Computed values

At the LDA level, PtAg3 (Pm-3m) shows a mean atomic volume of 16 Å³/atom.